First-principles data

With BEEF-vdW, we obtain for orthorhombic Al11InP2Sb10 (Amm2) (remark: doubtful: it includes the strain energy of another functional's geometry) a mixing enthalpy with respect to Pmm2 In6PSb5 and Pmm2 Al6PSb5 of 1.105 meV/atom.
Calculations on monoclinic Al3In9P2Sb10 (Cm) with BEEF-vdW (remark: doubtful: it includes the strain energy of another functional's geometry) yield a mixing enthalpy with respect to Pmm2 In6PSb5 and Pmm2 Al6PSb5 of 5.766 meV/atom.